Simulation summary

At the DFT-r2SCAN level, Fe3IrPt6 (space group P21/m) shows a states at the Fermi level per eV per atom of its element (Fe 3d) of 0.77, a states at the Fermi level per eV per atom of its element (Ir 5d) of 1.26 and a states at the Fermi level per eV per atom of its element (Pt 5d) of 0.45.

At the r2SCAN+rVV10 level, monoclinic TlOsOBr₄ (space group No. 12) shows a permittivity at 633 nm (ε1) of 1.9 and a permittivity at 633 nm (ε2) of 3.0.

At the r2SCAN+rVV10 level, tetragonal BaSrSeF₂ (space group No. 99) shows a distance to the next valence band of 0.00 eV.

According to DFT-r2SCAN, SrMg2Zn4 (space group I4/mmm) has a reflectance (450 nm) of 75 %, a reflectance (550 nm) of 75 %, a reflectance (633 nm) of 73 % and a reflectance (650 nm) of 73 %.

According to r2SCAN+rVV10, Rb3Ag2CaCl9 (space group P-3m1) has an absorption of a small sphere in water (400 to 700 nm) of 7.8 μm²/μm³ and an absorption of a small sphere in water (700 to 1350 nm) of 25 μm²/μm³.

According to DFT-r2SCAN, trigonal TiMo₂CoP₄ (space group No. 164) has a states at the Fermi level per eV per atom of its element (Ti 3d) of 1.49, a states at the Fermi level per eV per atom of its element (Mo 4d) of 0.64, a states at the Fermi level per eV per atom of its element (Co 3d) of 0.79 and a states at the Fermi level per eV per atom of its element (P 3p) of 0.16.

According to DFT-r2SCAN, NiCuZn2 (space group P4/mmm) has a mean Bader basin volume (Ni) of 12.1 Å³, a mean Bader basin volume (Cu) of 12.6 Å³ and a mean Bader basin volume (Zn) of 11.7 Å³.

At the DFT-r2SCAN level, rhombohedral RhTi₃Te₆ (space group No. 148) shows a shear modulus of 38.9 GPa, a Young's modulus of 95.4 GPa, a Poisson ratio of 0.23, a density of 6.87 g/cm³, a hydrostatic bulk modulus of 57.8 GPa and a universal anisotropy index of 0.25.

According to r2SCAN+U, rutile MoO2 (space group P42/mnm) has a bulk over shear modulus of 2.46, a longitudinal sound speed of 7.85 km/s, a transverse sound speed of 4.03 km/s, a mean sound speed of 4.51 km/s, a Debye temperature of 594 K and a minimum lattice thermal conductivity of 1.7 W/(m K).

At the DFT-r2SCAN level, KAs2Se4 (space group P-1) shows a r2SCAN gap without the coupling of 1.32 eV.

According to r2SCAN+U, monoclinic KPuO₂(NO₃)₃ (space group No. 15) has a field gradient Vzz (K) of -1.04 ×10²¹ V/m², a field gradient's asymmetry (K) of 0.28, a quadrupole coupling size (K) of 1.52 MHz and a highest NQR line (K) of 0.771 MHz.

At the DFT-r2SCAN level, SmTaO4 (space group C2/c) shows a volume of 12.9 Å³/atom.